Task: estimate the r2SCAN+rVV10 result for PbGeAsO₆ [P312, No. 149].
Answer: formation energy -1.50 eV per atom